Computed values

At the HSE06 level, the H_i–Ca_Ga center in monoclinic Ga2O3 (charge +1, spin 1/2, on the Ga site with 6 O at a mean 2.00 Å, about C1 symmetry, nucleus: O with 2 Ga at 1.90 to 2.07 Å and 1 Ca at 2.31 Å, with the most spin) shows a p-orbital spin population in the atom's PAW sphere of 0.675 electrons. At the HSE06 level, Hf on Zr's site next to Si on Zr's site in monoclinic ZrO2 in P21/c (charge -1, spin 1/2, about C1 symmetry, nucleus: O with 1 Si at 1.66 Å, 1 Hf at 2.12 Å and 1 Zr at 2.22 Å, 1.66 Å from the atom with the most spin) shows a p-orbital spin population in the atom's PAW sphere of 0.037 electrons. According to HSE06, the S_O–N_O center in monoclinic HfO2 in P21/c (charge 0, spin 1/2, on the O site with 4 Hf at a mean 2.20 Å and the O site with 3 Hf at a mean 2.08 Å, about C1 symmetry, nucleus: O with 4 Hf at 2.14 to 2.25 Å, 2.61 Å from the atom with the most spin) (remark: this charge is never the stable one) has a p-orbital spin population in the atom's PAW sphere of 0.018 electrons. According to HSE06, Cr_B in cubic BN in F-43m (charge 0, spin 3/2, about C2v symmetry, nucleus: N with 3 B at 1.53 Å and 1 Cr at 1.82 Å, 1.82 Å from the atom with the most spin, mean of 2 alike) has a p-orbital spin population in the atom's PAW sphere of -0.029 electrons. According to HSE06, Li on Al's site next to Si on Al's site in wurtzite AlN in P63mc (charge 0, spin 1/2, about C1 symmetry, nucleus: Li with 4 N at 1.93 to 2.36 Å, part of the defect, 2.36 Å from the atom with the most spin) has a p-orbital spin population in the atom's PAW sphere of 0.002 electrons.